{"formula": "CsMoReO7", "sg": "Cmc21", "case": "(010) surface", "xc": "r2SCAN+U+rVV10", "ionization potential [eV]": 7.07}
{"formula": "Ba3ScSb3", "sg": "Cmce", "xc": "r2SCAN+rVV10", "volume [Å³ per atom]": 40.5}
{"formula": "InGaAl2Te6", "sg": "P1, #1", "xc": "HSE", "volume [Å³ per atom]": 33.8}
{"formula": "Cu2CdSiSe2S2", "sg": "Pmn21, #31", "xc": "r2SCAN+rVV10", "net magnetic moment [μB per atom]": 0.00}